First-principles data

half-Heusler CoZrSb was studied in r²SCAN, where its isotropic Poisson's ratio equals 0.253, its C12 equals 72.2 GPa, its C13 equals 72.2 GPa, its C44 equals 72.9 GPa and its C66 equals 72.9 GPa.